DFT results

Compound & Symmetry & Method & Remark & E − E(Cmme) [meV per atom] \\
\hline
rhombohedral NbW & R3̄m & r2SCAN meta-GGA & doubtful: it includes the strain energy of another functional's geometry & 492.6 \\
orthorhombic LiCuO & Cmcm & SevenNet-l3i5 (machine-learned potential) & - & -48.97 \\